Computed values

r2SCAN+rVV10 predicts that ZnTa<sub>4</sub>Te<sub>4</sub>Se<sub>4</sub> [F-43m] has a Zn 3d orbital occupancy per atom of 10, a zinc 3d band centre (filled states only, valence band top at zero) of -7.05 eV, a Ta 5d orbital occupancy per atom of 3.9, a tantalum 5d band centre (filled states only, valence band top at zero) of -2.54 eV, a Te 5s orbital occupancy per atom of 1.8 and a tellurium 5s band centre (filled states only, valence band top at zero) of -11.14 eV. r2SCAN+rVV10 predicts that CsNaTcCl<sub>6</sub> [P-31c] has a Cs 5p orbital occupancy per atom of 6.0, a cesium 5p band centre (filled states only, valence band top at zero) of -6.53 eV, a Tc 4d orbital occupancy per atom of 5.1, a technetium 4d band centre (filled states only, valence band top at zero) of -2.71 eV, a Cl 3p orbital occupancy per atom of 5.5 and a chlorine 3p band centre (filled states only, valence band top at zero) of -1.88 eV. r²SCAN predicts that Pd<sub>2</sub>Cu<sub>2</sub>Au<sub>3</sub> [C2/m] has a Pd 4d orbital occupancy per atom of 9.5, a mean energy of the filled palladium 4d states measured from the Fermi level of -2.47 eV, a Cu 3d orbital occupancy per atom of 9.8, a mean energy of the filled copper 3d states measured from the Fermi level of -2.26 eV, an Au 5d orbital occupancy per atom of 9.7 and a mean energy of the filled gold 5d states measured from the Fermi level of -4.48 eV. r²SCAN gives SrZn<sub>2</sub> [Imma] a Zn 3d orbital occupancy per atom of 10 and a mean energy of the filled zinc 3d states measured from the Fermi level of -7.28 eV. r²SCAN gives Ba<sub>4</sub>AlSbO<sub>8</sub> [Cmmm] a Sb 5p orbital occupancy per atom of 1.1, an antimony 5p band centre (filled states only, valence band top at zero) of -4.83 eV, an O 2p orbital occupancy per atom of 5.3 and an oxygen 2p band centre (filled states only, valence band top at zero) of -1.92 eV. r²SCAN gives Sc4Ge2O [I4/mmm] a Sc 3d orbital occupancy per atom of 1.8, a mean energy of the filled scandium 3d states measured from the Fermi level of -2.50 eV, a Ge 4s orbital occupancy per atom of 1.4, a mean energy of the filled germanium 4s states measured from the Fermi level of -8.85 eV, a Ge 4p orbital occupancy per atom of 3.5 and a mean energy of the filled germanium 4p states measured from the Fermi level of -2.56 eV. r²SCAN gives ZrPdAs [P-62m] an As 4p orbital occupancy per atom of 3.7 and a mean energy of the filled arsenic 4p states measured from the Fermi level of -4.77 eV. r²SCAN gives La<sub>3</sub>MoN<sub>5</sub> [I4/mcm] a La 5d orbital occupancy per atom of 1.4, a lanthanum 5d band centre (filled states only, valence band top at zero) of -2.81 eV, a La 4f orbital occupancy per atom of 0.2, a lanthanum 4f band centre (filled states only, valence band top at zero) of -1.72 eV, a Mo 4d orbital occupancy per atom of 3.8 and a molybdenum 4d band centre (filled states only, valence band top at zero) of -4.53 eV. r²SCAN gives SrIrAl<sub>4</sub> [Cmcm] an Ir 5d orbital occupancy per atom of 8.3, a mean energy of the filled iridium 5d states measured from the Fermi level of -3.08 eV, an Al 3p orbital occupancy per atom of 2.2 and a mean energy of the filled aluminum 3p states measured from the Fermi level of -2.87 eV. r²SCAN gives CrPd5Bi [P4/mmm] a Cr 3d orbital occupancy per atom of 4.8, a mean energy of the filled chromium 3d states measured from the Fermi level of -1.66 eV, a Pd 4d orbital occupancy per atom of 9.4, a mean energy of the filled palladium 4d states measured from the Fermi level of -2.81 eV, a Bi 6s orbital occupancy per atom of 1.7 and a mean energy of the filled bismuth 6s states measured from the Fermi level of -11.45 eV. r²SCAN predicts that LaCu2Sb2 [Cmcm] has a Sb 5s orbital occupancy per atom of 1.6, a mean energy of the filled antimony 5s states measured from the Fermi level of -9.52 eV, a Sb 5p orbital occupancy per atom of 3.6 and a mean energy of the filled antimony 5p states measured from the Fermi level of -2.97 eV. r²SCAN gives Zr<sub>2</sub>Nb<sub>4</sub>Au<sub>3</sub>C<sub>3</sub> [C2/c] a C 2p orbital occupancy per atom of 3.2 and a mean energy of the filled carbon 2p states measured from the Fermi level of -4.13 eV. r²SCAN gives TlSr<sub>3</sub>RhO<sub>6</sub> [R-3c] an O 2p orbital occupancy per atom of 5.1 and an oxygen 2p band centre (filled states only, valence band top at zero) of -3.11 eV. r²SCAN gives KNa<sub>2</sub>CuF<sub>6</sub> [P2<sub>1</sub>/c] a K 3p orbital occupancy per atom of 6.0, a potassium 3p band centre (filled states only, valence band top at zero) of -10.06 eV, a Cu 3d orbital occupancy per atom of 8.7, a copper 3d band centre (filled states only, valence band top at zero) of -3.06 eV, a F 2p orbital occupancy per atom of 5.7 and a fluorine 2p band centre (filled states only, valence band top at zero) of -1.76 eV. r²SCAN gives Rh<sub>6</sub>IrPt [P4/mmm] a Rh 4d orbital occupancy per atom of 8.1, a mean energy of the filled rhodium 4d states measured from the Fermi level of -3.13 eV, an Ir 5d orbital occupancy per atom of 7.7, a mean energy of the filled iridium 5d states measured from the Fermi level of -3.73 eV, a Pt 5d orbital occupancy per atom of 8.8 and a mean energy of the filled platinum 5d states measured from the Fermi level of -3.89 eV. r²SCAN gives HfTaIr<sub>2</sub> [P4/mmm] a Hf 5d orbital occupancy per atom of 3.0, a mean energy of the filled hafnium 5d states measured from the Fermi level of -3.15 eV, a Ta 5d orbital occupancy per atom of 3.9, a mean energy of the filled tantalum 5d states measured from the Fermi level of -3.22 eV, an Ir 5d orbital occupancy per atom of 7.9 and a mean energy of the filled iridium 5d states measured from the Fermi level of -3.51 eV. r²SCAN gives MgHf<sub>2</sub>Ga<sub>2</sub> [P4/mbm] a Hf 5d orbital occupancy per atom of 3.2, a mean energy of the filled hafnium 5d states measured from the Fermi level of -2.06 eV, a Ga 4s orbital occupancy per atom of 1.1, a mean energy of the filled gallium 4s states measured from the Fermi level of -7.11 eV, a Ga 4p orbital occupancy per atom of 2.7 and a mean energy of the filled gallium 4p states measured from the Fermi level of -2.87 eV. r²SCAN predicts that LiGaMo<sub>2</sub>O<sub>8</sub> [P-1] has an O 2p orbital occupancy per atom of 4.8 and an oxygen 2p band centre (filled states only, valence band top at zero) of -1.99 eV. r²SCAN predicts that BaRu<sub>2</sub>Ge<sub>2</sub> [Fddd] has a Ge 4p orbital occupancy per atom of 2.8 and a mean energy of the filled germanium 4p states measured from the Fermi level of -2.98 eV. r2SCAN+rVV10 gives C<sub>7</sub>H<sub>8</sub>N<sub>2</sub>OS [P2<sub>1</sub>/c] a N 2p orbital occupancy per atom of 3.6, a nitrogen 2p band centre (filled states only, valence band top at zero) of -4.92 eV, a S 3p orbital occupancy per atom of 3.7 and a sulfur 3p band centre (filled states only, valence band top at zero) of -3.47 eV. r²SCAN gives Ti2Fe2Ir2InGa [P-4m2] an In 5s orbital occupancy per atom of 1.2, a mean energy of the filled indium 5s states measured from the Fermi level of -7.06 eV, an In 5p orbital occupancy per atom of 2.7, a mean energy of the filled indium 5p states measured from the Fermi level of -3.59 eV, a Ga 4s orbital occupancy per atom of 1.2 and a mean energy of the filled gallium 4s states measured from the Fermi level of -7.76 eV. r2SCAN+rVV10 predicts that RbCe<sub>2</sub>Se<sub>3</sub> [P6<sub>3</sub>/mmc] has a Rb 4p orbital occupancy per atom of 6.0, a mean energy of the filled rubidium 4p states measured from the Fermi level of -12.35 eV, a Ce 5d orbital occupancy per atom of 1.9, a Ce 4f orbital occupancy per atom of 1.2, a mean energy of the filled cerium 4f states measured from the Fermi level of -0.70 eV and a Se 4p orbital occupancy per atom of 4.7. r²SCAN gives SrTa2Nb2O6 [P4/mmm] a Ta 5d orbital occupancy per atom of 3.0, a mean energy of the filled tantalum 5d states measured from the Fermi level of -4.66 eV, a Nb 4d orbital occupancy per atom of 3.7, a mean energy of the filled niobium 4d states measured from the Fermi level of -3.48 eV, an O 2p orbital occupancy per atom of 5.0 and a mean energy of the filled oxygen 2p states measured from the Fermi level of -6.43 eV. r2SCAN+U+rVV10 predicts that CsCdMnCl<sub>6</sub> [C2] has a Cs 5p orbital occupancy per atom of 6.0, a cesium 5p band centre (filled states only, valence band top at zero) of -6.39 eV, a Cd 4d orbital occupancy per atom of 10, a cadmium 4d band centre (filled states only, valence band top at zero) of -6.79 eV, a Mn 3d orbital occupancy per atom of 5.0 and a manganese 3d band centre (filled states only, valence band top at zero) of -3.64 eV.